Computed values

rev-vdW-DF2 gives the band of the scissor of SiH2 bonded to Cl and Si (one mode per cell) at the reacting site after the step SiH3Cl(g) → SiH2Cl* + H* (at the two atoms of one dimer (bare Si and bare Si)) on clean (2 × 1) Si(001) surface (lateral cell size 2.4 nm²) (remark: not checked against measurements; the product may have lower forms) an infrared intensity (per cell, field normal to the surface) of 24 km/mol.
rev-vdW-DF2 predicts that the band of the Si-O stretch of OH bonded to Si (mixed with the motion of the slab's own bonds; one mode per cell) at the reacting site after the step O-H* + Ru(EtCp)(dmpd) → O-Ru(EtCp)* + Hdmpd (dmpd = 2,4-dimethylpentadienyl) on α-cristobalite SiO2(101) slab bearing 4.9 single silanols (≡Si-OH) per square nanometer of surface (lateral cell size 1.6 nm²) (remark: not checked against measurements; the product may have lower forms) has an infrared intensity (per cell, field normal to the surface) of 45 km/mol.